{"compound": "P4_12_12 tellurium dioxide (101)/P6_3/mmc cobalt(10-11) junction", "method": "r2SCAN+rVV10", "remark": "an idealized interface; this method failed its lab check", "reciprocal of the frozen-ion interface capacitance per unit area [m²/F]": -2.5, "frozen-ion interfacial contribution to the equivalent oxide thickness [Å]": -0.9}
{"compound": "Pnma yttrium scandate (100)/Fm-3m platinum(110) junction", "method": "r2SCAN+rVV10", "remark": "an idealized interface; this method failed its lab check", "reciprocal of the frozen-ion interface capacitance per unit area [m²/F]": 0.4, "frozen-ion interfacial contribution to the equivalent oxide thickness [Å]": 0.1}